Ra2AcSbO6 (R3); r²SCANh; formation energy: -2.6 eV/atom
Cu2CdSiSe4 (I-42m, #121); HSEsol; volume: 22 Å³/atom
tricobalt tetrasulfide (C2/m, #12); r2SCAN meta-GGA; net magnetic moment: 0.0 μB/atom
RbInAl2 (C2, #5); HSE06 hybrid DFT; calculated band gap: 0.4 eV
ThCu2P2 (P-3m1, #164); r2SCAN meta-GGA (remark: the crystal is unstable); energy given off on taking up O2: 9.30 eV per molecule
Cs2Zn3GeSb4 (C222, #21); r2SCAN meta-GGA; volume: 32 Å³/atom
Ti2WIn (Fm-3m); r2SCAN meta-GGA; shear modulus: 51.9 GPa; Young's modulus: 140 GPa
KCa2(HPO4)(H2PO4)3·2H2O (P1, #1); diffusion Monte Carlo on cohesion (with LDA's fixed nodes); cohesive energy by diffusion Monte Carlo: 4.60 eV per atom